{"formula": "gas-phase proton-transfer reaction Si(CH3)4 + HBr → SiBr(CH3)3 + CH4", "xc": "CCSD(T)//ωB97X-D3(BJ)", "remark": "the same calculation in ωB97M-V missed its lab check on activation energies; its basis overbinds saddles with such heavy atoms, so the barrier is probably too low", "enthalpy of activation at 298 K (singlet pathway, from separated reactants) [kJ mol⁻¹]": 146.6}
{"formula": "loss of one Cl atom from adsorbed RhCl(PF3)2 to the Rh(211) surface, leaving Rh(PF3)2* and Cl*, at a CO precoverage of 7.3 per nm²", "case": "supercell area of 1.78 nm²", "xc": "r²SCAN+rVV10//rev-vdW-DF2", "remark": "the same calculation in rev-vdW-DF2 missed its lab check on clean surfaces' barriers; the slab's lower magnetic state isn't used", "apparent activation barrier, referenced to the gas-phase reactant [eV]": -3.64}
{"formula": "gas-phase ligand exchange Ru(acac)2(CO)2 + Al(CH3)2Cl → Ru(acac)Cl(CO)2 + Al(acac)(CH3)2", "case": "acac: acetylacetonate", "xc": "PBE0-D3(BJ)//ωB97X-D3(BJ)", "remark": "not checked against measurements", "reaction enthalpy ΔHr (298 K) [kJ mol⁻¹]": -35.3}
{"formula": "bare Si0.5Ge0.5(100), with buckled dimers (p(2×2))", "case": "one impact of a neutral 15 eV Ar atom, incident along the normal, aimed at a point 0.1 Å from the highest atom, which is Ge, on a line that passes 0.09 Å from Ge at the top and 1.84 Å from Ge 1.7 Å below the top, slab at 0 K, depths below the host's highest atom, negative above it", "xc": "r²SCAN molecular dynamics", "remark": "one trajectory, not a mean", "ΔE_pot at 1.3 fs [eV]": 0.00, "ΔE_pot at 8.9 fs [eV]": 0.12, "ΔE_pot at 16.7 fs [eV]": 0.87, "ΔE_pot at 24.8 fs [eV]": 4.01, "ΔE_pot at 32.9 fs [eV]": 9.41, "ΔE_pot at 46.9 fs [eV]": 2.37}
{"formula": "diamond cubic Si", "sg": "Fd-3m", "case": "O on Si's site, neutral, O relaxed off the site, like an interstitial beside a vacancy", "xc": "r²SCAN + T-matrix", "remark": "not checked against measurements", "lowest resonant phonon-scattering frequency, sharp or broad, from the scattering phase shifts [THz]": 2.2}
{"formula": "Zn substituting for Al at the 180° domain wall on (10-10) in wurtzite AlN", "case": "inversion domain boundary of zigzag IDB* type, charge state -1, wall area per defect 185 Å², wall advancing as a flat plane", "xc": "HSE06 on r²SCAN+rVV10 geometries", "remark": "not checked against measurements; uncorrected for its images' field, which can attract the wall", "activation energy for the domain wall to step through the defect (easier direction) [eV]": 5.585, "energy barrier for the domain wall to step through the defect in the harder direction [eV]": 5.808, "overall energy barrier for the domain wall to pass the defect, easier direction [eV]": 6.029, "maximum cumulative energy rise as the domain wall passes the defect, harder direction [eV]": 6.049}
{"formula": "indium(III) phosphide (InP)", "case": "vacancy–P complex (v_In–P_In), q = -1", "xc": "DFT (r2SCAN)", "remark": "such values missed their lab check, which had only other elements; one k-point can split like atoms by about 0.3 eV", "P 2p XPS binding energy shift from the pristine host (initial-state approximation, one atom 1.1 Å away from the defect center) [eV]": 0.18, "P 2p XPS binding energy shift from the pristine host (initial-state approximation, one atom 2.1 Å away from the defect center) [eV]": 2.72, "initial-state chemical shift of the P 2p binding energy with respect to the defect-free host, averaged over 2 atoms located 3.0 Å from the center of the defect [eV]": -0.77, "initial-state chemical shift of the P 2p binding energy with respect to the defect-free host, averaged over 2 atoms located 3.1 Å from the center of the defect [eV]": 0.62, "initial-state chemical shift of the In 3d binding energy with respect to the defect-free host, averaged over 2 atoms located 3.4 Å from the center of the defect [eV]": -0.02, "initial-state chemical shift of the In 3d binding energy with respect to the defect-free host, averaged over 2 atoms located 3.5 Å from the center of the defect [eV]": -0.16}
{"formula": "polar o-phase (Pca21) HfO2(001) capacitor with NiO2-terminated LaNiO3(001) top and bottom electrodes shorted together", "case": "cation-plane thickness 8, cubic LaNiO3 perovskite electrodes strained to the film, idealized abrupt single-domain model, P measured from cubic fluorite", "xc": "r²SCAN+rVV10", "remark": "this method missed its lab check; the electrode is strained by up to 6.6%; an electrode reconstructed; sensitive to spin; a band edge is near the Fermi level in r2SCAN+rVV10, so carriers may spill into the film; includes any change in the interface's bonding", "electron barrier change ΔΦn upon polarization switching (away from the electrode minus toward it) [eV]": 0.18, "effective screening length λ_eff [Å]": 0.015}
{"formula": "gaseous Hf(NMe2)2(NEtMe)", "case": "name: bis(dimethylamido)(ethylmethylamido)hafnium", "xc": "binary-encounter-Bethe (BEB) theory on G0W0 levels//ωB97X-D3(BJ)", "remark": "not checked against measurements", "electron-impact TICS at 50 eV [Å²]": 33.8, "electron-impact TICS at 70 eV [Å²]": 35.2, "electron-impact TICS at 100 eV [Å²]": 33.9, "electron-impact TICS at 200 eV [Å²]": 26.6, "electron-impact TICS at 500 eV [Å²]": 15.4, "electron-impact TICS at 1000 eV [Å²]": 9.32}
{"formula": "2H-molybdenum(IV) sulfide", "sg": "No. 194", "case": "N–Cl complex (N_S–Cl_S), 2H polytype, at the measured lattice, charge 0, C3v symmetry, local vibrational mode: the highest of 3, 2-fold degenerate", "xc": "DFT (r2SCAN)", "kinetic energy distribution (KED) fraction for the N atom in the defect": 0.92, "kinetic energy fraction of the mode localised on the largest contributor of the 3 Mo neighbours at 1.99 Å from the defect N": 0.02, "2nd highest kinetic energy distribution (KED) fraction among the 3 molybdenum atoms 1.99 Å from the defect's nitrogen": 0.02, "kinetic energy fraction of the mode localised on the 3rd largest contributor of the 3 Mo neighbours at 1.99 Å from the defect N": 0.02}
{"formula": "α-cristobalite SiO2(101) with 4.9 single silanols per nm²", "case": "reaction OH* + phenol → OPh* + H2O (surface group's replacement), 1.63 nm² cell", "xc": "transition-state theory on HSE06-D3(BJ)//r²SCAN+rVV10", "remark": "not checked against measurements", "log10 k for the surface reaction of the adsorbed reactant (k in s⁻¹, 400 °C)": 0.9}
{"formula": "the reaction Ru(C2H5)Cp(CO)2* → Ru(C2H4)Cp(CO)2* + H* on Ru(10-15) precovered with 8.9 CO per nm²", "case": "1.69 nm² cell", "xc": "harmonic transition-state theory on r²SCAN+rVV10//rev-vdW-DF2", "remark": "the same calculation in rev-vdW-DF2 missed its lab check on clean surfaces' barriers; any barrier to entering the layer is left out; may be too fast, as any rise to the separated fragments isn't counted", "log₁₀ of the reaction probability per gas-surface collision at 300 °C, without blocking by the layer": 0.0}
{"formula": "SiH2Cl2* → SiHCl2* + H* on Br-precovered, Si-terminated Mo3Si(110) (7.4 Br/nm²)", "case": "supercell area of 1.35 nm²", "xc": "harmonic transition-state theory on RPBE//rev-vdW-DF2", "remark": "the saddle has no imaginary mode on a rigid slab; the layer rearranges into a higher form than its reference, and a lower one may exist; the reactant is unbound in this method, so this means little", "log₁₀ of the forward rate constant kf (s⁻¹) at 200 °C": -10.4, "log₁₀ of the forward rate constant kf (s⁻¹) at 300 °C": -6.6, "log₁₀ of the forward rate constant kf (s⁻¹) at 400 °C": -3.9}
{"formula": "non-crystalline In–Ga–Zn oxide with [In]:[Ga]:[Zn] = 2:3:1", "case": "O atom (bonded to 2 In, 1 Ga and 1 Zn; to 2 In and 1 Zn without the defect; 2.67 Å from the defect) at an O vacancy holding one H (charge +1; as H on metal; the missing O was bonded to 1 In and 2 Ga; nearest metals Ga at 1.6 Å, In at 2.5 Å, Ga at 2.8 Å, Ga at 2.8 Å and In at 3.2 Å)", "xc": "DFT (r2SCAN)", "remark": "not checked against measurements; a learned potential made the glass; includes a lasting rearrangement of the glass; without the cell's charged background, about 0.2 eV higher per unit of positive charge; with the core hole its sign may differ", "initial-state oxygen 1s core-electron binding energy minus its mean value in the film without defects [eV]": 0.20, "initial-state contribution to the O 1s binding energy shift, referenced to the same atom with no defect present [eV]": 0.30}
{"formula": "amorphous ternary oxide containing gallium and zinc in a mole ratio of 2 to 1", "case": "O atom (bonded to 2 Ga and 1 Zn at 1.85 to 1.88 Å) (the higher in coupling of 2 such), pristine, quenched model 8", "xc": "r²SCAN with semicore states", "remark": "such values missed their lab check; a learned potential made the glass", "oxygen-17 quadrupolar coupling C_Q [MHz]": 5.49}
{"formula": "InAl3P4", "sg": "P-43m", "case": "Ni on In's site, an ordered alloy, in the growth that favours it most, with chemical potentials relative to the elements of -0.66 eV for Ni and -0.45 eV for In", "xc": "r²SCAN with HSE06 band edges", "remark": "an unsure finite-size correction; not checked against measurements", "ΔEf(q = -3) with the Fermi energy at the VBM [eV]": 8.06}
{"formula": "free-standing (001) slab of antipolar orthorhombic (Pbca) ZrO2 with 6 cation layers", "case": "indices referred to a 10.1 × 5.3 × 5.1 Å cell, clean surfaces, 2 Al substituting for Zr and 1 O vacancy per 53 Å² surface cell, dopants in the top cation layer", "xc": "r²SCAN+rVV10", "remark": "not checked against measurements; the k-mesh can miss a band edge", "IP (surface near the dopants) [eV]": 6.71, "ionisation potential of the surface furthest from the dopants [eV]": 6.73, "dopant-side electron affinity [eV]": 3.08, "electron affinity of the far surface [eV]": 3.10, "calculated E_gap (counting any surface states) [eV]": 3.63}
{"formula": "aqueous oxidation of the Si-Si bond of SiH-Si under the dimer of a nine-atom cage cut from Si(100) and capped with H (a cluster model of silicon) by peracetic acid", "case": "3 additional explicit water molecules, 1 M etchant, single-step oxidation, alternative to the lowest pathway found", "xc": "ωB97M-V/C-PCM//B3LYP-D4", "remark": "this method missed its lab check", "Gibbs free energy barrier at 25 °C (largest rise from the reactants or any preceding minimum) [kJ mol⁻¹]": 128.2}
{"formula": "CO2 on hydroxyl-covered β-Ga2O3(010), terminal OH density 5.8 nm⁻², bridging OH density 5.8 nm⁻²", "case": "coverage 0.73 × 10¹⁴ cm⁻², molecular state", "xc": "HSE06-D3//r²SCAN+rVV10", "remark": "not checked against measurements", "adsorption energy (negative if bound) [eV]": -0.32}
{"formula": "TiN/o-Hf0.5Zr0.5O2/TiN stack in short circuit ((001)-oriented Pca2_1 film, Ti-terminated (111) electrodes)", "case": "8 cation planes thick, ordered alloy, rock-salt TiN strained to fit the film, abrupt single-domain model, polarization counted from cubic fluorite, with Sc in place of all the outermost cations and 1/2 O removed for each outermost cation at its top interface, polarized away from the top interface, planes counted from the interface that the polarization points away from", "xc": "r²SCAN+rVV10", "remark": "not checked against measurements; the film became distorted at an interface", "g(EF) for cation layer 1 [per eV per cation]": 0.061, "g(EF) for cation layer 2 [per eV per cation]": 0.0030, "g(EF) for cation layer 3 [per eV per cation]": 0.00029, "g(EF) for cation layer 4 [per eV per cation]": 5.2e-05, "g(EF) for cation layer 5 [per eV per cation]": 0.00035, "g(EF) for cation layer 6 [per eV per cation]": 0.0064}
{"formula": "F impurity in a Σ3 [1-10](112) symmetric tilt boundary of FCC Al", "case": "sitting substitutionally on Al positions, solute excess counted as 1.28 solute atoms per nm²", "xc": "PBEsol + Landauer transport", "remark": "the same calculation in r2SCAN missed its lab check on pure metals' clean boundaries; may not be converged", "solute-induced increase in specific grain boundary resistance [fΩ m²]": 0.072, "specific resistance [fΩ m²]": 0.368, "mean electron reflectance [%]": 35.5, "Landauer G/A [×10¹⁵ S/m²]": 0.9637}
{"formula": "dissociation of adsorbed CH3OH into adsorbed CH3O and H on O-precovered Mo(110) (10.7 O atoms per nm²)", "case": "supercell area of 1.12 nm²", "xc": "harmonic transition-state theory on rev-vdW-DF2", "remark": "this method missed its lab check on clean surfaces' barriers; the layer rearranges into a lower form than its reference; the layer has a lower arrangement that the search missed", "log10(k_rev/s⁻¹) at 300 °C, per site at unit coverages": -3.1}
{"formula": "non-crystalline In–Ga–Zn oxide with [In]:[Ga]:[Zn] = 1:3:2", "case": "H atom (neighbours Zn at 1.68 Å (which has 3 O), In at 2.05 Å (5 O); nearest O at 2.76 and 2.81 Å) at an O vacancy holding one H (charge +1; as H on metal; the missing O was bonded to 2 In, 1 Ga and 1 Zn; nearest metals In at 2.0 Å, Zn at 2.1 Å, In at 2.4 Å, Ga at 3.0 Å and Ga at 3.3 Å)", "xc": "LAK on r²SCAN geometries", "remark": "such values missed their lab check, which had only other elements; a learned potential made the glass", "electric quadrupole coupling constant C_Q of the ²H nucleus [MHz]": 0.047, "quadrupolar asymmetry": 0.57}
{"formula": "the gas-phase oxidative addition Rh(C2H4)2(acac) + Si2H6 → Rh(C2H4)2(SiH3)2(acac)", "case": "acac: acetylacetonate", "xc": "ωB97X-D3(BJ)", "Si–Si distance of the broken bond in the product [Å]": 3.06, "bond order (Mayer) of the cleaved silicon–silicon bond in the reaction product": 0.09, "product Rh-Si bond length (bond formed by the reaction) [Å]": 2.31, "Mayer bond order of the new Rh-Si bond in the product": 0.91, "Hirshfeld atomic charge q(Rh) in the product [e]": 0.31}